Computed values

HBr adsorbed on bare GaSb(110) (coverage 0.63 per nm², reacted: split into Br (on Ga) and H (on Sb), 1 Br-H bond opened) was studied in HSE06-D3//r2SCAN+rVV10 (remark: the same calculation in r2SCAN+rVV10 missed its lab check; other products may be lower), where its reactive adsorption energy from the gas (negative if exothermic) equals -1.17 eV.
adsorbed SF6 on clean GaAs(110) (coverage 0.74 per nm², reacted: split into SF3 (unbound) and 3 × F (on Ga), 3 S-F bonds opened) was studied in ωB97M-V//r2SCAN+rVV10 (remark: the same calculation in r2SCAN+rVV10 missed its lab check; other products may be lower), where its reactive adsorption energy from the gas (negative if exothermic) equals -2.47 eV.
Within r2SCAN+rVV10, adsorbed BF3 on clean AlN(10-10) (coverage 1.08 per nm², reacted: split into BF2 (on Al and N) and F (on Al), 1 B-F bond opened) (remark: not checked against measurements; other products may be lower) is found to have a reactive adsorption energy from the gas (negative if exothermic) of -3.59 eV.
Within RPBE-D3//r2SCAN+rVV10, Hf(NMe2)4 adsorbed on fluorinated anatase TiO2(101), with 5.2 terminal F and 5.2 bridging F per nm² (coverage 0.86 per nm², reacted: its Hf on 2 F, rearranged, and in the adsorbate 1 N-N bond formed) (remark: not checked against measurements; electrons probably enter the slab's conduction band, so it's sensitive to the cell and method; other products may be lower) is found to have a reactive adsorption energy from the gas (negative if exothermic) of -2.20 eV.